W substituting for C (W(C)) in 4H-silicon carbide (4H structure, neutral defect, tungsten relaxed away from the hexagonal carbon site, resembling an interstitial-vacancy complex) was studied in PBEsol (remark: from a small supercell, whose images affect the defect strongly), where its on-site force constant of W (softest direction) equals 20.3 eV/Å², its on-site force constant of W (intermediate direction) equals 34.0 eV/Å² and its on-site force constant of W (stiffest direction) equals 39.0 eV/Å².
W substituting for B (W(B)) in zinc-blende boron phosphide (defect charge of -1) was studied in PBEsol (remark: from a small supercell, whose images affect the defect strongly), where its on-site force constant of W (in any direction) equals 31.9 eV/Å².
Within HSE06, W substituting for B (W(B)) in cubic boron nitride (electrically neutral, paramagnetic with 1 unpaired e⁻) (remark: from a small supercell, whose images affect the defect strongly; the force constants are rough) is found to have an on-site force constant of W (softest direction) of 35.4 eV/Å², an on-site force constant of W (intermediate direction) of 37.3 eV/Å² and an on-site force constant of W (stiffest direction) of 47.6 eV/Å².
Within r2SCAN, W in an interstitial position (W(i)) in diamond cubic silicon [#227] (charge state q = 0) is found to have an on-site force constant of W (in any direction) of 17.3 eV/Å².
W substituting for In (W(In)) in cubic indium oxide (+3 charge state, on the C2 indium site) was studied in HSE06, where its on-site force constant of W (softest direction) equals 37.0 eV/Å², its on-site force constant of W (intermediate direction) equals 42.0 eV/Å² and its on-site force constant of W (stiffest direction) equals 49.3 eV/Å².
Within PBEsol, W substituting for Al (W(Al)) in 2H-aluminum nitride (defect charge of +3) is found to have an on-site force constant of W (softest direction) of 41.8 eV/Å², an on-site force constant of W (intermediate direction) of 51.3 eV/Å² and an on-site force constant of W (stiffest direction) of 51.3 eV/Å².
W substituting for Si (W(Si)) in zinc-blende Ge0.5Si0.5 (chemically ordered model, uncharged defect, 2 unpaired e⁻) was studied in r2SCAN, where its on-site force constant of W (in any direction) equals 16.2 eV/Å².
Within HSE06, W substituting for Ga (W(Ga)) in wurtzite gallium nitride (defect charge of +3) (remark: from a small supercell, whose images affect the defect strongly) is found to have an on-site force constant of W (softest direction) of 47.3 eV/Å², an on-site force constant of W (intermediate direction) of 51.3 eV/Å² and an on-site force constant of W (stiffest direction) of 51.3 eV/Å².
W substituting for In (W(In)) in ZB indium phosphide (defect charge +1, spin magnetic moment 2 μ_B) was studied in PBEsol, where its on-site force constant of W (in any direction) equals 19.0 eV/Å².
W substituting for Ga (W(Ga)) in beta-gallium oxide (charge state +3, on the octahedral gallium site) was studied in HSE06, where its on-site force constant of W (softest direction) equals 36.3 eV/Å², its on-site force constant of W (intermediate direction) equals 39.3 eV/Å² and its on-site force constant of W (stiffest direction) equals 45.6 eV/Å².